Calculated properties

Formula  Symmetry  Case  Method  Result
La3Se4  I-43d  -  G₀W₀@r2SCAN  G0W0 quasiparticle lifetime of electrons 2 eV above the Fermi level 0.8 fs; G0W0 electron inelastic scattering length at 2 eV 0.1 nm; G0W0 electron inelastic scattering length at 5 eV 0.2 nm
triiron phosphide  Fm-3m, no. 225  -  Meep, on r2SCAN  wire-grid PER at 365 nm 31.5 dB; transmission of the wire grid at 365 nm 66 %
Sc2GeS  R-3m  (10-14) surface  DFT (r2SCAN)  specific surface energy 0.8 J m⁻²
(11-20) beta-thorium disilicide surface  -  -  DFT (r2SCAN)  specific surface energy 1.0 J m⁻²
Sc2HfN3  I4/mmm, no. 139  -  r2SCAN, at 300 K with vibrations  equilibrium volume at 300 K (r2SCAN + phonons) 11.51 Å³ per atom
La2Bi2O7  Fd-3m, no. 227  -  DFT (r2SCAN)  enthalpy of formation -2.3 eV/atom
Ta5W2  I4/mmm  -  DFT (r2SCAN)  imaginary part of the interband dielectric function averaged over 800–2500 nm 19.6; average 700–1350 nm optical absorption per particle volume for a small spherical nanoparticle in water 6.1 μm² per μm³; average 400–700 nm optical absorption per particle volume for a small spherical nanoparticle in water 13.5 μm² per μm³
Sm2InTe  Cmcm, no. 63  -  Boltzmann equation in r2SCAN  r2SCAN BTE coherent share of κ_lat at 300 K 2.38 %; average frequency-normalised phonon linewidth at 300 K (Boltzmann transport, r2SCAN) 0.88 %